Computed values

Task: estimate the HSE06-D3(BJ)//r2SCAN+rVV10 with a ωB97M-V cluster correction result for the reaction O-H* + Si3H8 → O-SiH2(SiH3)* + SiH4 (first ligand exchange) on α-cristobalite SiO₂(101) slab with 4.9 single Si–OH groups per square nanometer of surface (1.63 nm² supercell) (remark: not checked against measurements).
Answer: adsorption energy before reaction (negative if bound) -0.58 eV, reaction energy (from the separated reactants to the separated products) -1.17 eV, reaction energy (from the separated reactants to the adsorbed products, before desorption) -1.44 eV and desorption energy of the gaseous product 0.26 eV